Calculated properties

DFT (PBEsol) predicts that cubic Sn3PbSe4 (tin lead selenide) (Pm-3m) has an E_mix (ref. PbSe and SnSe, both Fm-3m) of 5.861 meV per atom. DFT (PBE) predicts that cubic SnPb3Se4 (tin lead selenide) (Pm-3m) has an E_mix (ref. PbSe and SnSe, both Fm-3m) of 4.954 meV per atom.